Computed values

We ran r2SCAN with spin–orbit coupling on CeHf3O8 (space group #1) and found that its valence spin splitting is 2 meV, its valence spin splitting coefficient α is 0.07 eV Å and its conduction spin splitting is 50 meV. We ran r2SCAN on Cu5ZnGe (space group #65) and found that its plasma frequency is 6.43 eV, its rms Fermi velocity is 8.76 ×10⁵ m/s, its resistivity times mean free path is 11.0 ×10⁻¹⁶ Ω m², its lowest plasma frequency is 5.97 eV, its highest plasma frequency is 7.26 eV and its resistivity times mean free path along best axis is 9.14 ×10⁻¹⁶ Ω m². When Pb5Bi2Se8 (space group #164) is calculated with r2SCAN+rVV10, the formation energy is -0.6 eV per atom. We ran r2SCAN on Cs2SrAs2O6 (space group #166) and found that its electron mass (in the ab plane) is 0.74 m_e and its electron mass (along c) is 0.91 m_e. We ran r2SCAN on Ti6BN3 (space group #11) and found that its calculated band gap is 0.0 eV. We ran r2SCAN on ZrFeGe2 (space group #129) and found that its largest spin moment within a sphere is 2.89 μB. We ran r2SCAN on Ni3PdO (space group #221) and found that its interband ε2 (3 eV) is 14 and its interband ε2 (5 eV) is 4.8. When La2InSn2 (space group #127) is calculated with r2SCAN, the interband ε2 (0.5 eV) is 34, the interband ε2 (0.75 eV) is 31, the interband ε2 (1 eV) is 28, the interband ε2 (1.25 eV) is 35, the interband ε2 (1.5 eV) is 26 and the interband ε2 (2 eV) is 23.